Formula, Space group, Case, Method, Remark, Result
molybdenum disilicide (MoSi2), No. 139, "off-stoichiometric, +0.2 at.% Si", RPBE + dilute-defect thermodynamics, the same calculation in r2SCAN missed its lab check on diffusion in compounds; may not be converged with the cell's size, "E_a,eff for V_Si-mediated diffusion along [001] at 300 °C (formation + migration) 4.28 eV"
intermediate species in the vapor-phase ligand exchange of RhCl3 with Ga(CH3)3 producing Rh(CH3)Cl2 and Ga(CH3)2Cl, -, "singlet state, old and new bonds both present", r2SCAN-D4//ωB97X-D3(BJ), not checked against measurements; a ground state's spin is unsure, "H(298 K) − ΣH(free reactants, 298 K) -140.4 kJ mol⁻¹"
SF6 on unpassivated In0.5Ga0.5As(110), -, "coverage 0.69 × 10¹⁴ cm⁻², molecular state", HSE06-D3//r2SCAN+rVV10, "the same calculation in r2SCAN+rVV10 missed its lab check; the alloy is an ordered stand-in; at best metastable, as a reacted form is lower in r2SCAN+rVV10", E_ad (negative values indicate attraction to the surface) -0.29 eV
cyclo[CH2CH2CH2CH2CH2](a) → cyclo[CH2CH2CH2CH2CH](a) + H(a) step on a NiAl(100) slab with Al termination, -, -, RPBE//rev-vdW-DF2, -, apparent activation energy relative to the gas-phase reactant 1.21 eV
magnesium aluminate spinel, -, Pt atom occupying an Al lattice site, DD-RSH-CAM, this charge state isn't settled, nearest-neighbor Pt-O distance (charge state 0) 2.01 angstrom; displacement of Pt from the lattice site in charge state 0 0.00 angstrom; nearest-neighbor Pt-O distance (charge state -1) 2.02 angstrom; displacement of Pt from the lattice site in charge state -1 0.00 angstrom; nearest-neighbor Pt-O distance (charge state -2) 2.18 angstrom; displacement of Pt from the lattice site in charge state -2 0.01 angstrom
monoclinic P21/c HfO2 co-doped with Mg (6.25%) and W (6.25%) on the cation sublattice, -, "fully relaxed Hf28Mg2W2O64 supercell, one special quasi-random structure", hybrid DFT (HSE06), not checked against measurements, pseudocubic short-axis length 5.110 angstrom; second-longest pseudocubic lattice parameter 5.149 angstrom; largest pseudocubic lattice parameter 5.291 angstrom
the transition state of the gas-phase protolysis MoOF4 + (CH3)3CNH2 → MoO((CH3)3CNH)F3 + HF, -, singlet path, ωB97X-D3(BJ), -, distance between the Mo and F atoms of the bond being broken 2.40 angstrom; Mo–F Mayer BO (bond being broken) 0.33; distance between the H and N atoms of the bond being broken 1.44 angstrom; H–N Mayer BO (bond being broken) 0.26; incipient Mo–N bond distance 2.06 angstrom; forming-bond Mo-N Mayer BO 0.83
gallium phosphide (GaP), -, "Si atom occupying a Ga lattice site neighboring a Zn atom occupying a Ga lattice site, charge 0, atom: Zn with 4 P at 2.34 to 2.39 Å, part of the defect", HSE06 ΔSCF on r2SCAN geometries, "such values missed their lab check, which had only other elements; one k-point can split like atoms by about 0.3 eV", Zn 2p core-level shift with respect to Zn_Ga in the -1 charge state 0.36 eV
amorphous-phase Hf2Si2O5N2, -, "one H2 molecule, most favorable site in one cell, center to nearest glass atom 2.59 Å before insertion, shortest contact after insertion 2.58 Å for H–Hf, no thermal motion", r2SCAN+rVV10, a learned potential made the glass, total Bader charge of the molecule 0.00 e; intramolecular bond length 0.758 angstrom; maximum displacement d_max of any glass atom 0.05 angstrom; strain energy stored in the glass 0.01 eV
zinc oxide (ZnO), No. 186, "mode I cleavage on (0001), wurtzite, stepped cleavage plane, surface supercell 6.48 × 6.48 Å, angle 60°", HSE06 on r2SCAN geometries, not checked against measurements; may depend on the slab's thickness, "relaxed cleavage energy (sum over both faces, most stable structure found in r2SCAN) 2.89 J/m^2"
amorphous InGaZnO4 of low density (4.75 g/cm³), -, "O atom (bonded to 2 In and 2 Zn; 2.86 Å from the defect) at an O vacancy holding two H (charge 0; as two H on metals; the missing O was bonded to 1 In and 3 Zn; nearest metals Zn at 1.8 Å, In at 1.9 Å, Zn at 2.0 Å, Zn at 3.2 Å and Zn at 3.2 Å)", DFT (r2SCAN), such values missed their lab check; a learned potential made the glass; includes a lasting rearrangement of the glass, ¹⁷O quadrupolar coupling constant C_Q 2.06 MHz; asymmetry parameter η of the electric field gradient tensor 0.81
interstitial Cl in amorphous In-Zn oxide (In:Zn = 2:1), -, "Fermi level at the conduction band minimum, against ½Cl2", HISS, a learned potential made the glass; not checked against measurements, "root-mean-square deviation of the formation energy from its site average, charge -1 0.28 eV"